An N atom (bonded to 2 H and C, and to Rh of the surface) of intact adsorbed aniline on Rh(111) (clean surface) (coverage 1.01 per nm²) was studied in r2SCAN on r2SCAN+rVV10 geometries, where its initial-state Bader charge of N (no core hole) equals -1.19 e, its Bader charge of N with the core hole (hole charge included) equals -1.25 e and its increase in the adsorbate's Bader electron population with the core hole (an overestimate of the charge transfer) equals 0.69.
An N atom (in C11H24N3Zr, which has no bond to the surface; bonded to 2 C and Zr; one of 2 alike) of reacted ZrCp(NMe2)3 (turned into C11H24N3Zr (with H from the slab, with no bond to the surface)) on Ru(0001), with a full layer of H in fcc hollows (coverage 0.99 per nm²) was studied in r2SCAN on r2SCAN+rVV10 geometries (remark: other products may be lower; the hole is probably overscreened in this small cell; a charge-transfer final state, so the main line may lie higher), where its Bader charge of N with the core hole (hole charge included) equals -1.21 e and its increase in the adsorbate's Bader electron population with the core hole (an overestimate of the charge transfer) equals 0.78.
Iridium at an interstitial site in β-trisilicon tetranitride (charge -1, atom: N with 3 Si at 1.73 to 1.82 Å and 1 Ir at 2.15 Å, 2.2 Å from the defect) was studied in r2SCAN meta-GGA, where its ground-state partial charge on nitrogen from Bader analysis equals -2.16 e and its N Bader charge variation ΔQ with respect to the perfect lattice equals 0.15 e.
Within r2SCAN on r2SCAN+rVV10 geometries, a surface N atom (bonded to 3 Al; level with the surface's top heavy atom; one of 6 alike) of clean (101̄0)-oriented AlN surface is found to have an initial-state Bader charge of N (no core hole) of -2.32 e and a Bader charge of N with the core hole (hole charge included) of -1.70 e.
An N atom (bonded to 2 C and Hf, and to Hf of the surface) of intact adsorbed HfCp(NMe2)3 on hydroxylated monoclinic HfO₂(1̄11) surface (2.3 terminal OH/nm², 2.3 bridging OH/nm²) (coverage 0.76 per nm²) was studied in r2SCAN on r2SCAN+rVV10 geometries, where its initial-state Bader charge of N (no core hole) equals -1.24 e, its Bader charge of N with the core hole (hole charge included) equals -1.18 e and its increase in the adsorbate's Bader electron population with the core hole (an overestimate of the charge transfer) equals 0.16.
Within r2SCAN on r2SCAN+rVV10 geometries, an N atom (in C2H6N; bonded to 2 C, and to Si of the surface) of reacted SiH(NMe2)3 (split into C4H13N2Si (on Si) and C2H6N (on Si)) on bare Si(100), with buckled dimers (p(2×2)) (coverage 0.85 per nm²) (remark: other products may be lower) is found to have an initial-state Bader charge of N (no core hole) of -1.52 e, a Bader charge of N with the core hole (hole charge included) of -1.35 e and an increase in the adsorbate's Bader electron population with the core hole (an overestimate of the charge transfer) of 0.22.
Within r2SCAN meta-GGA, a boron substitutional on gallium neighboring the gallium self-interstitial in wurtzite gallium mononitride (charge +1) is found to have a Bader charge of one N atom 1.3 Å from the defect center of -2.00 e, a Bader charge of one Ga atom 1.9 Å from the defect center of 1.43 e, an average Bader charge of 2 Ga atoms 2.4 Å from the defect center of 1.60 e, a Bader charge of one Ga atom 2.5 Å from the defect center of 1.62 e, an average Bader charge of 3 N atoms 3.0 Å from the defect center of -1.60 e and a Bader charge of one N atom 3.1 Å from the defect center of -1.60 e.
An N atom (in H7NSi3; bonded to 3 Si, and to W of the surface) of reacted trisilylamine (split into H8NSi3 (on W) and H (on W)) on W(110) (clean surface) (coverage 0.88 per nm²) was studied in r2SCAN on r2SCAN+rVV10 geometries (remark: other products may be lower), where its initial-state Bader charge of N (no core hole) equals -2.20 e, its Bader charge of N with the core hole (hole charge included) equals -1.73 e and its increase in the adsorbate's Bader electron population with the core hole (an overestimate of the charge transfer) equals 0.92.
An N atom (in N2; bonded to N, and to 3 Mo of the surface; one of 2 alike) of reacted N2O (split into N2 (on Mo) and O (on Mo)) on Mo(110) (clean surface) (coverage 0.89 per nm²) was studied in r2SCAN on r2SCAN+rVV10 geometries (remark: other products may be lower), where its initial-state Bader charge of N (no core hole) equals -0.70 e, its Bader charge of N with the core hole (hole charge included) equals -0.85 e, its increase in the adsorbate's Bader electron population with the core hole (an overestimate of the charge transfer) equals 0.96 and its range (max − min) of N 1s shifts over like atoms in the initial-state approximation equals 0.13 eV.
Within r2SCAN (VASP), N substituting for Ge at an extrinsic stacking fault (ESF) on (111) in germanium (Fd3̄m) (charge 0, with its carrier, as in a heavily doped crystal) is found to have a net atomic charge of N from Bader analysis, site nearest the fault plane of -1.2 e, a minimum N–Ge separation for the site nearest the fault plane of 2.134 Å, an off-center displacement of N at the site closest to the fault plane of 0.00 Å, a Bader charge of N far from the fault of -1.2 e, a minimum N–Ge distance far from the fault plane of 2.135 Å and an off-site shift Δr(N) at a site remote from the fault of 0.00 Å.
Within r2SCAN on r2SCAN+rVV10 geometries, an N atom (bonded to 2 C and Zr, and to Ti of the surface; one of 3 alike) of intact adsorbed Zr(NMe2)4 on clean (100)-oriented TiN surface (coverage 0.86 per nm²) is found to have an initial-state Bader charge of N (no core hole) of -1.30 e and a range (max − min) of N 1s shifts over like atoms in the initial-state approximation of 0.32 eV.
N on S's site next to N on S's site in 2H-MoS2 (P63/mmc) (2H polytype, at the measured lattice, charge 0, atom: N with 1 N at 1.53 Å and 3 Mo at 2.03 Å, part of the defect) was studied in r2SCAN meta-GGA, where its ground-state partial charge on nitrogen from Bader analysis equals -0.84 e.
Within r2SCAN on r2SCAN+rVV10 geometries, an N atom (in a molecule with no bond to the surface; bonded to H, C and N; donating an H bond to O) of intact adsorbed 1,2,4-triazole on a-SiO₂ (4.1 OH/nm²) (coverage 0.69 per nm²) (remark: one small patch, and a learned potential made the glass; the surface is metastable, as it has a lower form) is found to have an initial-state Bader charge of N (no core hole) of -0.89 e, a Bader charge of N with the core hole (hole charge included) of -0.95 e and an increase in the adsorbate's Bader electron population with the core hole (an overestimate of the charge transfer) of 0.11.
Within r2SCAN on r2SCAN+rVV10 geometries, an N atom (bonded to 2 C and Si, and to Ga of the surface) of intact adsorbed SiH3(NMe2) on amorphous InGaZnO4 with 6.9 OH per nm² (coverage 0.86 per nm²) (remark: one small patch, and a learned potential made the glass; the surface is metastable, as it has a lower form; partly dissociated, with a bond stretched by over 18%) is found to have an initial-state Bader charge of N (no core hole) of -1.36 e, a Bader charge of N with the core hole (hole charge included) of -1.25 e and an increase in the adsorbate's Bader electron population with the core hole (an overestimate of the charge transfer) of 0.25.
Within r2SCAN meta-GGA, an additional N atom in a-Ta₃₆Si₁₄N₅₀ (in one cell, at the most stable site, with nearby atoms Si 1.76, Ta 2.03, Ta 2.10, Ta 2.25 Å away) (remark: a learned potential made the glass) is found to have a Bader effective charge of N of -1.81 e, a partial atomic volume Ω_N (rough estimate) of 5.2 Å3 and a displacement of the most displaced host atom (Ta) of 1.46 Å.
Within r2SCAN meta-GGA, a carbon substitutional on boron neighboring a missing boron atom in cubic boron nitride (charge -2, atom: N with 3 B at 1.46 Å, 1.7 Å from the defect) is found to have a ground-state partial charge on nitrogen from Bader analysis of -2.20 e and a N Bader charge variation ΔQ with respect to the perfect lattice of -0.01 e.
An N atom (bonded to 5 Ti at 2.07 to 2.20 Å; in the electrode's outer plane) in a stack of amorphous Al₂O₃ layer between (001)-oriented TiN electrodes with an additional 5.2 oxygen atoms per square nanometre was studied in r2SCAN meta-GGA (remark: one small model of the interface; the stack has a lower, rebuilt form), where its ground-state atoms-in-molecules (AIM) charge on N equals -1.68 e.
An N atom (bonded to 2 C and Hf; one of 2 alike) of intact adsorbed Hf(NMe2)4 on ZrO₂(1̄11) (monoclinic, clean surface) (coverage 0.75 per nm²) was studied in r2SCAN on r2SCAN+rVV10 geometries, where its initial-state Bader charge of N (no core hole) equals -1.29 e, its Bader charge of N with the core hole (hole charge included) equals -1.20 e, its increase in the adsorbate's Bader electron population with the core hole (an overestimate of the charge transfer) equals 0.18 and its range (max − min) of N 1s shifts over like atoms in the initial-state approximation equals 0.23 eV.
Within r2SCAN on r2SCAN+rVV10 geometries, an N atom (bonded to 2 Si and 2 Ti of the surface) of reacted NO (split into N (on Si and Ti) and O (on Si and Ti)) on bare (001) surface of C54-TiSi₂ (coverage 0.64 per nm²) (remark: the thin slab distorts; the surface is metastable, as it has a lower form; other products may be lower) is found to have an initial-state Bader charge of N (no core hole) of -2.12 e, a Bader charge of N with the core hole (hole charge included) of -1.67 e and an increase in the adsorbate's Bader electron population with the core hole (an overestimate of the charge transfer) of 0.56.
An N atom (in H4NSi3; bonded to 3 Si) of reacted trisilylamine (split into H4NSi3 (on Al and Ru) and 5 × H (on Ru)) on clean (110)-oriented RuAl surface (coverage 1.00 per nm²) was studied in r2SCAN on r2SCAN+rVV10 geometries (remark: other products may be lower), where its initial-state Bader charge of N (no core hole) equals -2.35 e, its Bader charge of N with the core hole (hole charge included) equals -1.81 e and its increase in the adsorbate's Bader electron population with the core hole (an overestimate of the charge transfer) equals 1.01.
Within RPBE, interstitial N in Co (Fm-3m) (ferromagnetic, most stable site, N next to 6 Co) is found to have a net Bader charge of nitrogen of -1.12 e, a V_Bader(N) of 7.4 Å3, an atomic magnetic moment of nitrogen of 0.06 μB and a total magnetic moment difference M_defect − M_perfect of -3.3 μB.